Q: What does SevenNet-0+D3(BJ) (machine-learned potential) give for ScGaAlInO6 (R3) (remark: without LO-TO splitting)?
A: The maximum zone-center phonon frequency (no LO-TO splitting) is 656 1/cm.